When SrZn2O3 (space group Cmc21) is calculated with r²SCANh, the net magnetization is 0.0 μB/atom.